Calculated properties

bare W(110), surface W atom (bonded to H and 10 W; level with the adsorbate-free surface's top heavy atom; one of 2 alike) beside reacted Ti(NMe2)4 (split into C8H23N4Ti (on W) and H (on W)), coverage 0.88 per nm² by RPBE ΔSCF on r²SCAN+rVV10 geometries (remark: its lab check passed, but had no case like this; other products may be lower) → W 4f7/2 core-level binding energy relative to EF (calibrated against one experimental peak) 31.13 eV, XPS chemical shift of W 4f7/2 from the substrate component -0.26 eV
wurtzite-structure GaN containing 33.3 at.% calcium and 16.7 at.% tantalum relative to total cations, fully relaxed, single Ga24Ca16Ta8N48 SQS, single domain by r²SCAN+rVV10 (remark: this method missed its lab check; uncertain, as one strain is very soft; functionals disagree widely) → d33 25.9 pm/V
hydroxylated bixbyite Y2O3(111) (3.1 bridging OH per nm²) with adsorbed SiH2I2, molecular adsorption, coverage 0.52 nm⁻² by r²SCAN+rVV10 (remark: at best metastable, as a reacted form is lower in r2SCAN+rVV10) → minimum I-Y distance between adsorbate I and surface Y 3.41 Å, minimum H-Y distance between adsorbate H and surface Y 2.38 Å, minimum Si-O distance between adsorbate Si and surface O 1.69 Å, largest change in iodine-silicon bond length on adsorption 0.222 Å, largest change in silicon-hydrogen bond length on adsorption 0.046 Å
HfO2 (polar orthorhombic, No. 29) doped with Al and Ta on 6.25% and 6.25% of the cation sites respectively, (001)-oriented film at -2% biaxial strain, single Hf28Al2Ta2O64 special quasirandom structure by PBEsol (remark: not checked against measurements) → average low-frequency dielectric constant at constant strain 21.4, ε⊥ (static, normal to the film plane, fixed strain) 22.2, direction-averaged optical permittivity 5.15, static dielectric constant along the long a axis at fixed strain 18.9, static dielectric constant along b at fixed strain 22.9, static relative permittivity εr along the polar c-axis at constant strain 22.2
gaseous GeEtCl, name: chloro(ethyl)germanium by CCSD(T)//ωB97X-D3(BJ) (remark: not checked against measurements) → VIE 8.94 eV, adiabatic ionisation energy 8.56 eV, EA_vert 0.88 eV, adiabatic electron affinity Eea 1.07 eV, anion vertical electron detachment energy (VEDE) 1.23 eV
an adlayer of NO on Ni-terminated δ-Ni2Si(100) (axes b < a < c), 1.05 nm² cell by rev-vdW-DF2 → φ (coverage 1.0 nm⁻²) 4.87 eV, adsorbate Bader charge, averaged over the adlayer, at 1.0 adsorbates/nm² -0.23 e, φ (coverage 3.8 nm⁻²) 4.82 eV, adsorbate Bader charge, averaged over the adlayer, at 3.8 adsorbates/nm² -0.25 e, φ (coverage 4.8 nm⁻²) 4.82 eV, adsorbate Bader charge, averaged over the adlayer, at 4.8 adsorbates/nm² -0.25 e
diamond cubic Si, As_Si-Se_Si associate, spin state with total moment 0 μB for defect charge +1 and 1 μB for defect charge 0 by r2SCAN (remark: depends on the cell's size; such values missed their lab check) → E_rel (q = +1, from the q = 0 geometry) 0.03 eV, Huang–Rhys factor in charge state +1, starting from the geometry of charge state 0 1.1, effective phonon energy ħΩ in charge state +1, along the +1/0 configuration coordinate 25 meV, E_rel (q = 0, from the q = +1 geometry) 0.03 eV, Huang–Rhys factor in charge state 0, starting from the geometry of charge state +1 1.1, effective phonon energy ħΩ in charge state 0, along the +1/0 configuration coordinate 25 meV
two-atom system of uncharged C and La in free space, collision: head-on, energy: CM frame, electronic state: lowest found by scalar-relativistic Hartree-Fock (remark: not checked against measurements) → r_min at 1000 eV 0.4403 Å, r_min at 3000 eV 0.2804 Å
Li3Pb (Fm-3m), r2SCAN structure by r²SCAN + Boltzmann transport with a constant mean free path (remark: not checked against measurements) → three-axis-averaged transverse orbital Δρ/ρ(0) at Bℓ = 100 T nm (ℓ the mean free path) 0.62 %, three-axis-averaged transverse orbital Δρ/ρ(0) at Bℓ = 1000 T nm (ℓ the mean free path) 23 %, three-axis-averaged longitudinal orbital magnetoresistance at Bλ = 100 T·nm 0.54 %, three-axis-averaged longitudinal orbital magnetoresistance at Bλ = 1000 T·nm 18 %
SrTiO3 with the perovskite structure, (111) film, -0.5% epitaxial strain, P-1 structure by r²SCAN+rVV10 (remark: not checked against measurements; its symmetry isn't settled) → strain energy referenced to the fully relaxed, stress-free cell 2.9 meV per formula unit, mean biaxial stress (negative if compressive) -1.7 GPa
Mo (110), bare, inhibitor layer of butanoic acid (bound by nPrCOOH → C4H7O* + O* + ½ H2), 1.54 nm² supercell by optB88-vdW//r²SCAN+rVV10 (remark: r2SCAN+rVV10 missed its lab check on layers' densities and losses; the first product reacted further) → ΔE_rxn per added molecule, 0 → 0.7 nm⁻² -3.86 eV, ΔE_rxn per added molecule, 0.7 → 1.3 nm⁻² -3.84 eV, ΔE_rxn per added molecule, 1.3 → 2 nm⁻² -3.83 eV, ΔE_rxn per added molecule, 2 → 2.6 nm⁻² -3.41 eV, ΔE_rxn per added molecule, 2.6 → 3.3 nm⁻² -2.85 eV, ΔE_rxn per added molecule, 3.3 → 3.9 nm⁻² -2.69 eV
beta-Si3N4 (P63/m), C_N defect, -1 charged defects on the threefold-axis N site (2c), phonon scattering by free carriers not included, mean over crystal directions by HSE06 (partly with r²SCAN force constants) + T-matrix and Boltzmann transport (remark: the same calculation in r2SCAN missed its lab check on dopants that give free carriers; the defect's scattering is probably a little low; the change in the bonds probably reaches beyond the atoms calculated; this method makes the pure crystal's conductivity far too high) → lattice thermal conductivity at 300 K for a defect concentration of 1 × 10¹⁷ cm⁻³ 204 W m-1 K-1, κph (T = 300 K, n_def = 1 × 10¹⁸ cm⁻³) 204 W m-1 K-1, lattice thermal conductivity at 300 K for a defect concentration of 1 × 10¹⁹ cm⁻³ 201 W m-1 K-1, lattice thermal conductivity at 300 K for a defect concentration of 1 × 10²⁰ cm⁻³ 179 W m-1 K-1, phononic thermal conductivity at 300 K with 1 × 10²¹ defects per cubic centimetre 109 W m-1 K-1
F-for-O substitution in amorphous In-Zn oxide with 1 In to every 1 Zn, O site whose first shell was Zn (1.93, 1.95, 2.18 Å) and In (2.05 Å), electron chemical potential at the CBM, atomic chemical potentials set by ½F2 and ½O2 by HSE06 (remark: a learned potential made the glass; not checked against measurements; one site in one model) → energy of formation for charge state +1 -1.25 eV
C on Si's site near the interface of nitrided SiO2 on 4H-SiC(11-20), 3.7 Å into the 4H-SiC from interface 2, at a site bonded to 4 C by HISS (remark: one site in one model; the same calculation in HSE06 missed its lab check) → position of the +1/0 charge transition level relative to the valence-band maximum of 4H-SiC 0.23 eV, position of the 0/-1 charge transition level relative to the valence-band maximum of 4H-SiC 3.64 eV
monoclinic HfO2 (P21/c), C_O-H_i associate, charge +1, on the O site with 3 Hf at 2.04 to 2.14 Å, atom: Hf with 6 O at 2.07 to 2.21 Å and 1 C at 2.18 Å, 2.2 Å from the defect by r2SCAN → net Bader charge on Hf in the ground state 2.51 e, Bader charge difference Δq of Hf (defective minus pristine crystal) -0.14 e
low-density a-InGaZnO4 (ρ = 4.75 g/cm³), In atom (neighbours O at 2.10, 2.14, 2.19 and 2.37 Å; nearest metal In at 3.06 Å; 2.04 Å from the defect) with the most spin in its sphere at an O vacancy (charge +1; the missing O was bonded to 3 In; nearest metals In at 2.0 Å, In at 2.3 Å, In at 2.4 Å, Ga at 3.3 Å and Ga at 3.7 Å) by HSE06 on r²SCAN geometries (remark: a learned potential made the glass; this form is never the stable one in HSE06) → Ns↑ − Ns↓ in the atom's PAW sphere 0.144 electrons, p-orbital spin population in the atom's PAW sphere 0.058 electrons, atomic d spin population ρd within the PAW radius 0.008 electrons
amorphous In-Ga-Zn oxide (In:Ga:Zn = 1:4:1), O atom (bonded to 3 Ga; 2.45 Å from the defect) at an O vacancy holding one H (charge -1; as H on metal; the missing O was bonded to 3 Ga; nearest metals Ga at 1.5 Å, Ga at 1.6 Å, Ga at 2.1 Å, Ga at 2.7 Å and Ga at 3.4 Å) by HSE06 on r²SCAN geometries (remark: such values missed their lab check; a learned potential made the glass; metals trap two of the electrons, and in HSE06 such forms are almost never as stable as charge +1) → electric quadrupole coupling constant C_Q of the O-17 nucleus 5.71 MHz
substitutional Ni on the Al site at the Σ5(210)[001] symmetric tilt grain boundary of CsCl-type NiAl, solute coverage 1.36 atoms/nm² by LAK + Landauer transport (remark: the same calculation in r2SCAN missed its lab check on pure metals' clean boundaries; may not be converged) → increase in resistance-area product over the clean boundary 0.055 fΩ m², area-normalized resistance 0.906 fΩ m², average reflection probability R 47.9 %, Landauer G/A 0.5285 ×10¹⁵ S/m²
Pt (Fm-3m), (111) cleavage with Si replacing Pt atoms at the fracture plane, 1 Si per 4 primitive in-plane unit cells (planar density 3.72 × 10¹⁴ cm⁻²), electrically neutral cell, cleaved between layers initially 2.27 Å apart, Si on the relaxed fracture surface by r2SCAN (remark: a lower, probably false magnetic state was set aside) → work function (of the face with Si) 5.46 eV
Rb2Hg7 (P-3m1), after r2SCAN structural relaxation by PBEsol → Fermi velocity averaged over the Fermi surface 7.16 ×10⁵ m/s
ZrO2 with the monoclinic P21/c structure, Sr acceptors on 6.25% of the cation sublattice, O-site vacancies (3.12%) providing charge compensation, epitaxially strained to the (001) plane of the polar phase at +2% biaxial strain, in its own lowest-energy orientation, single Zr30Sr2O62 SQS by r2SCAN (remark: not checked against measurements) → average low-frequency dielectric constant at constant strain 21.0, out-of-plane static dielectric constant at constant strain, long and twofold axes lying in the film plane 23.7, direction-averaged optical permittivity 4.71, smallest eigenvalue of the static εr tensor at zero strain change 18.2, intermediate principal static κ at fixed strain 21.1, largest principal static εr at constant strain 23.7
(100) face of TiN with no adsorbed species, recoil ejection of N from the surface, kick 50° from the outward normal at a random open azimuth to the N atom, which has 5 N-Ti bonds to the surface and is outermost, 0.71 nm² cell at 0 K, one trajectory after a recoil of 12.61 eV by r²SCAN molecular dynamics → net upward shift of the nitrogen atom 68.26 fs into the trajectory 3.52 Å
a-InGaZnO (In:Ga:Zn = 2:1:2), 28 Zn atoms, sample 3, generated by quenching, no defect introduced by r²SCAN with semicore states (remark: such values missed their lab check; a learned potential made the glass) → all-site mean magnitude of C_Q (eQV_zz/h) for ⁶⁷Zn 20.2 MHz, average absolute ⁶⁷Zn NQCC (C_Q) across the 19 sites bonded to 4 O atoms 21.1 MHz, average absolute ⁶⁷Zn NQCC (C_Q) across the 8 sites bonded to 5 O atoms 19.0 MHz
sinoite (Si2N2O), O_N-V_N associate, in the q = 0 charge state by r2SCAN (remark: such values missed their lab check) → initial-state shift in O 1s core-electron binding energy (ΔCEBE) from its perfect-crystal value, for a single atom 1.5 Å from the defect center 0.44 eV, initial-state shift in O 1s core-electron binding energy (ΔCEBE) from its perfect-crystal value, for a single atom 2.2 Å from the defect center 0.14 eV, initial-state shift in N 1s core-electron binding energy (ΔCEBE) from its perfect-crystal value, for a single atom 2.3 Å from the defect center 0.15 eV, initial-state shift in N 1s core-electron binding energy (ΔCEBE) from its perfect-crystal value, for a single atom 2.4 Å from the defect center -0.07 eV, initial-state shift in O 1s core-electron binding energy (ΔCEBE) from its perfect-crystal value, for a single atom 2.7 Å from the defect center 0.07 eV, initial-state shift in O 1s core-electron binding energy (ΔCEBE) from its perfect-crystal value, for a single atom 3.4 Å from the defect center 0.06 eV